{"compound": "regular silicon–oxygen bond near the interface of amorphous SiO2 on β-Ga2O3(-201)", "system": "1.7 Å into the amorphous SiO2 from interface 1, total charge 0, reaction: Si-O + HF → Si-F + H-O", "method": "HSE06 hybrid DFT", "remark": "one path at one site in one model; the bonds that change differ from those named; an end point may not be fully relaxed; not checked against measurements", "energy of the final state with respect to the neutral site plus free HF [eV]": -0.92}